| Compound | Case | Functional | Remark | Shortest Ti–Cl bond [angstrom] | Largest bond length d(Ti–Cl) [angstrom] | Length of the Ti-N bond to the substrate [angstrom] | Height above the topmost non-hydrogen atom of the adsorbate-free surface [angstrom] |
|---|---|---|---|---|---|---|---|
| bare GaN(10-10) surface | Ti atom (bonded to 4 Cl, and to 2 N of the surface) of intact adsorbed TiCl4, at a coverage of 1.01/nm² | r2SCAN+rVV10 | partly dissociated, with a bond stretched by over 18% | 2.55 | 2.62 | 1.95 | 1.3 |